DFT results

## a Si dangling bond (backed by two Si and one O) near the interface of SiO2 on Si0.75Ge0.25(001) strained to Si, 0.7 Å into the Si0.75Ge0.25 from interface 2, total charge 0, reaction: Si-H + HF → Si-F + H2
r2SCAN + transition-state theory with a kT/h prefactor results
remark: one path at one site in one model; an end point may not be fully relaxed; the products have a lower arrangement; not checked against measurements
log10 kr (s⁻¹, ZPE-corrected, T = 125 °C): -5.3
log10 kr (s⁻¹, ZPE-corrected, T = 400 °C): 2.4

## a Si dangling bond (backed by three O) near the interface of SiO2 on the polar faces of 4H-SiC, 4.6 Å into the amorphous SiO2 from interface 1, the Si face, (0001), of 4H-SiC against SiO2, total charge 0, reaction: Si• + NH3 → Si-NH2 + H
HISS + transition-state theory with a kT/h prefactor results
remark: one path at one site in one model; the bonds that change differ from those named; not checked against measurements
log10 kr (s⁻¹, ZPE-corrected, T = 125 °C): 2.9
log10 kr (s⁻¹, ZPE-corrected, T = 400 °C): 7.2

## an O vacancy near the interface of amorphous SiO2 on amorphous InGaZnO4 (model 2), 1.3 Å into the amorphous InGaZnO4 from interface 2, total charge +2, reaction: H in the O vacancy + H on a nearby anion → the vacancy + H2
HISS + transition-state theory with a kT/h prefactor results
remark: one path at one site in one model; not checked against measurements
log10 kr (s⁻¹, ZPE-corrected, T = 125 °C): 10.3
log10 kr (s⁻¹, ZPE-corrected, T = 400 °C): 11.6

## Si dangling bond backed by two O and one Si near the SiO2/Si(001) interface (model 2), 0.9 Å into the amorphous SiO2 from interface 1, total charge 0, reaction: Si-H + HF → Si-F + H2
r2SCAN+rVV10 + transition-state theory with a kT/h prefactor results
remark: one path at one site in one model; not checked against measurements
log10 kr (s⁻¹, ZPE-corrected, T = 125 °C): -20.8
log10 kr (s⁻¹, ZPE-corrected, T = 400 °C): -6.8